[SOGGA11] Pt11In5 (space group #10), neutral V_Pt defect (site 3 of 7), 32-site supercell, μ_Pt at the Pt-rich limit (remark: doubtful: it includes the strain energy of another functional's geometry): formation enthalpy = 0.99 eV
[DFT-LDA] CaNiSb2 (space group #129), neutral V_Ca defect, 32-atom host supercell, chemical potentials taken from the elemental phases (remark: doubtful: it includes the strain energy of another functional's geometry): formation enthalpy = 3.54 eV
[hybrid DFT (HSE06)] TiRhCu4 (space group #216), neutral Ti_Rh defect, 24-atom host supercell, chemical potentials taken from the elemental phases (remark: doubtful: it includes the strain energy of another functional's geometry): formation enthalpy = 1.32 eV
[optB88-vdW] TiSn2Pt2Se10, neutral V_Se defect (next to 1 Sn and 2 Ti) in a sheet, 30-atom host supercell, chemical potentials taken from the elemental phases (remark: doubtful: it includes the strain energy of another functional's geometry): formation enthalpy = 1.36 eV
[hybrid DFT (HSE06)] Au2AgTe4 (space group C2/c), neutral Au-on-Ag antisite, 28-atom cell, from the pure elements (remark: doubtful: it includes the strain energy of another functional's geometry): formation enthalpy = -0.10 eV
[GAM] NiAuIn4 (space group #123), neutral V_In defect, 24-atom host supercell, chemical potentials taken from the elemental phases (remark: doubtful: it includes the strain energy of another functional's geometry): formation enthalpy = 0.49 eV
[hybrid DFT (HSE06)] Ni3Au2CuSn6 (space group #164), neutral Cu_Sn defect (site 2 of 3), 36-atom host supercell, chemical potentials taken from the elemental phases (remark: doubtful: it includes the strain energy of another functional's geometry): formation enthalpy = 1.31 eV
[DFT (r2SCAN)] SrCu2Al3 (space group #63), neutral V_Sr defect, 24-atom host supercell, chemical potentials taken from the elemental phases: formation enthalpy = 2.32 eV
[DFT-LDA] Mg2ScCu (space group #99), neutral Cu_Sc defect, 32-atom host supercell, chemical potentials taken from the elemental phases (remark: doubtful: it includes the strain energy of another functional's geometry): formation enthalpy = 1.17 eV
[vdW-DF2] VNi2Al3 (space group P4/mmm), neutral Al vacancy (14-fold site), 24-atom cell, from the pure elements: formation enthalpy = 1.91 eV
[hybrid DFT (HSE06)] Pt4SSe4Te3 (space group #8), neutral V_Pt defect (next to 5 Se and 1 Te), 24-atom host supercell, chemical potentials taken from the elemental phases (remark: doubtful: it includes the strain energy of another functional's geometry): formation enthalpy = 3.02 eV
[DFT (PBEsol)] Ta2InSe2S2 (space group #8), neutral V_Se defect, 35-atom host supercell, chemical potentials taken from the elemental phases: formation enthalpy = 3.24 eV
[DFT (PBEsol)] LaInOSe2 (space group #39), neutral V_Se defect (next to 1 In), 30-atom host supercell, chemical potentials taken from the elemental phases: formation enthalpy = 1.37 eV
[PET-OMAD-S (machine-learned potential)] Sr2IrPt3Ga4 (space group #115), neutral V_Ga defect (site 3 of 3), 30-atom host supercell, chemical potentials taken from the elemental phases: formation enthalpy = 2.38 eV
[DFT (r2SCAN)] HfSSe, neutral Se_Hf defect (next to 2 S and 4 Se) in a sheet, 36-atom host supercell, chemical potentials taken from the elemental phases: formation enthalpy = 5.98 eV
[PET-OMat-S (machine-learned potential)] Sr2Au4ZnGe3 (space group #115), neutral Ge_i defect, 30-atom host supercell, chemical potentials taken from the elemental phases: formation enthalpy = 1.75 eV